{"formula": "ordered Sn0.2Si0.2Ge0.6", "sg": "No. 12", "xc": "HSE06", "alloy formation enthalpy from the C2/m parent compounds SnSi4 and SnGe4 [meV atom⁻¹]": 2.547}